Calculations on tin tungstate (space group #109) with r2SCAN (remark: doubtful: the cells may be in different spin or electronic states, so their differences needn't come from the stated change) yield an E_form of -1.82 eV/atom. Experiment gives SnWO4 (phase not stated) a formation enthalpy of -1163 kJ/mol (298 K).

With rSCAN, we obtain for CaGeN (space group #129) an electronic DOS in a window of about ±0.4 eV centered on the Fermi energy of 0.158 states/eV per atom.

Calculations on ZnMgSrBaN (space group #25) (superlattice with 2/2 periodicity) with PBEsol yield an E_form of -0.31 eV/atom.

Calculations on ordered CeAuSi0.5Ge0.5 (space group #156) (superlattice with 1/1 periodicity) with MACE-MPA-0 (machine-learned potential) yield a Hill-averaged shear modulus G_H of 39.63 GPa, a modulus of elasticity (Hill average) of 100.8 GPa, a highest phonon frequency at q = 0 for the cell used in the calculation of 268.9 cm-1, a ν_VRH of 0.271, a polycrystalline longitudinal sound velocity of 3.636 km s⁻¹ and a transverse acoustic velocity v_T in polycrystalline form of 2.038 km s⁻¹.